Calculated properties

Within DFT-r2SCAN, Al_Ge in α-ThSi2-type LaGe2 (1 in 20) is found to have an a-axis lattice constant of 4.346 angstrom, a c lattice constant of 15.31 angstrom, a mean distance between the dopant and its 3 nearest neighbours of 2.469 angstrom and a change in cell volume per atom of -0.153 %.
As4 Cu4 Ge3 Si1 Zr4 (I-42m, no. 121) was studied in DFT-PBEsol, where its E_mix (ref. ZrCuGeAs and ZrCuSiAs, both P4/nmm) equals 1.884 meV per atom.
A (010) slab of FeCr2S4 (iron chromium sulfide) (C2/m, no. 12) (6.2 Å film) was studied in DFT-r2SCAN (remark: doubtful), where its E_vac − E_F equals 5.13 eV.
Within PET-OMat-S (machine-learned potential), a (10-10) slab of HfPdSi (hafnium palladium silicide) (P-62m, no. 189) (18.9 Å film) is found to have a surface energy of 1.77 J m-2.
A neutral vanadium-on-Ni antisite in intermetallic V2NiCu (P4/mmm, no. 123) (36-atom cell) was studied in vdW-DF3-opt1, where its electronic density of states near the Fermi level (within about 0.4 eV) equals 1.103 states/eV per atom.
F3 H1 Mg1 Rb2 (Immm, no. 71) was studied in DFT-PBEsol, where its atomic volume equals 16.2 Å³ per atom.
Within DFT-PBEsol, ZrAgZn2 (Fm-3m) is found to have a compression modulus of 120 GPa.
Within HISS+SOC, ordered GaSe0.75S0.25 (C2/m, no. 12) (remark: doubtful) is found to have an average electron effective mass of 0.46 m_0.
A (100) slab of HfTaC2 (hafnium tantalum carbide) (P4/nmm, no. 129) (6.4 Å film) was studied in HSE12s, where its E_vac − E_F equals 3.76 eV.
Within PBEsol+DMFT, Ga_Al in intermetallic WFe4Al (F-43m, no. 216) (1 in 4) is found to have a largest lasting magnetic moment of any d shell in the paramagnetic regime of 0.894 μB and a largest instantaneous d-shell magnetic moment of 1.985 μB.
Within mBEEF, a slab model of the (010) surface of intermetallic MgNi5 (about 11 Å thick) (remark: doubtful) is found to have an E_vac − E_F of 4.59 eV.
Within vdW-DF-cx, Ta2PdS6 (tantalum palladium sulfide) (C2/m, no. 12) is found to have an electronic density of states near the Fermi level (within about 0.4 eV) of 0.131 states/eV per atom.
a (110)-oriented intermetallic VNi2Al3 surface (P4/mmm, no. 123) (7.8 Å film) was studied in DFT-PBEsol, where its E_vac − E_F equals 4.64 eV.
Sb_Ni^× in Ni3Sb (nickel antimonide) (Pm-3n, no. 223) (32-atom cell) was studied in DFT-r2SCAN, where its mean radial displacement of the defect's first coordination shell (positive outward) equals 0.060 angstrom and its maximum host-atom displacement equals 0.689 angstrom.
Within DFT-PBEsol, Va_P^× in CaPt7Bi2P2 (calcium platinum bismuth phosphide) (I4/mmm, no. 139) (24-atom cell, from the pure elements) is found to have a ΔE_f of 3.36 eV.
Within DFT (LDA), YHBrI (P-3m1) (remark: doubtful: it includes the strain energy of another functional's geometry) is found to have an E_f of -1.71 eV per atom.
Within MS1, P_O (next to 2 Ca and 2 Sn) in CaSnO3 (calcium tin oxide) (Pnma, no. 62) (1 in 24) (remark: doubtful: it includes the strain energy of another functional's geometry) is found to have a substitution energy E_sub of 6.80 eV.
Within DFT-r2SCAN, the (001) surface of Au4Al (P213) (3.5 Å film) (remark: doubtful) is found to have an electronic density of states near the Fermi level (within about 0.2 eV) of 0.304 states/eV per atom.
a (001)-oriented FeGeO3 clinopyroxene surface (C2/c, no. 15) (5.0 Å film) was studied in HSE12, where its maximum spin magnetic moment on a single atom equals 3.503 μB.
intermetallic Yb3GdCu8 (P-4m2, no. 115) was studied in MACE-MPA-0 (machine-learned potential), where its compression modulus equals 71 GPa.
Within EAM (force field), a (101)-oriented intermetallic AgAl4 surface (I4/mmm, no. 139) (8.5 Å film) is found to have a surface energy of 1.07 J m-2.
Within PET-OMat-S (machine-learned potential), intermetallic Ta2Co3Al3 (P-4m2, no. 115) is found to have an atomic volume of 13.9 Å³ per atom.
Within DFT-HSE06, a two-dimensional crystal of Cd1 Pb3 S1 Se3 (Imm2, no. 44) (2 layers) (remark: doubtful) is found to have an ionisation energy of 4.82 eV.
Within DFT-PBEsol, K2NaScF6 (potassium sodium scandium fluoride) (I4/m, no. 87) is found to have a theoretical minimum direct band gap of 7.057 eV.